First-principles data

Compound, Symmetry, Method, Result
Cu3Te3Y, No. 58, r2SCAN, hole effective mass along c 0.26 m0; hole effective mass along [010] 0.50 m0; effective hole mass parallel to a 0.57 m0
C6H8FeN4O3, No. 2, r²SCAN+rVV10, effective hole mass along a direction 18 degrees from the crystallographic b axis 5.3 m0; hole mass 16° off [1−11] 8.8 m0; [10−1] hole mass 28 m0
Li2NpSe4Sr, No. 10, r2SCAN, hole effective mass along [010] 0.74 m0; hole mass 2° off [101] 1.5 m0; hole mass 2° off [10−1] 26 m0
Ti2VO5(OH), P21/c, r²SCAN+U, hole effective mass along [010] 9.7 m0; effective mass of holes at 12° to the c-axis 10 m0; hole effective mass mh* at 12° from the (100) normal 26 m0
Cl4Cs2Ge, No. 139, r²SCAN+rVV10, valence-band hole effective mass within the ab plane 0.14 m0
PuAmO3, Pnma, r2SCAN, hole effective mass along c 11 m0; hole effective mass along [010] 16 m0; effective hole mass parallel to a 21 m0
C4H10Cl2S2Zn, No. 14, r²SCAN+rVV10, hole effective mass along c 2.6 m0; hole effective mass along [010] 5.8 m0; hole effective mass along a* 22 m0
AgLaSTe, No. 166, r²SCAN+rVV10, valence-band hole effective mass within the ab plane 0.87 m0; hole effective mass along c 3.6 m0